Calculated properties

Q: What does LDA give for the monoclinic ordered Sb2S1.5Te1.5 (010) surface [C2/m] (4.1 Å film)?
A: The electron affinity is 3.83 eV.